Calculated properties

V_C near the interface of 4H-SiC with SiO$_{2}$ on both polar c-plane faces, z = 0.6 Å on the 4H-SiC side of interface 2 (C-face (000-1) 4H-SiC against SiO$_{2}$), bonded to 4 Si atoms
functional: HSE06 hybrid DFT
remark: one site in one model; this method missed its lab check
E$_{t}$ − E$_{v}$ (0/-1), 4H-SiC: 2.95 eV
(0/-1) level below E$_{C}$ of 4H-SiC: 0.18 eV
ε(0/-1) − E$_{VBM}$, a-SiO$_{2}$: 5.31 eV
separation between the amorphous SiO$_{2}$ conduction-band edge and the 0/-1 trap level, E$_{C}$ − E$_{t}$: 2.17 eV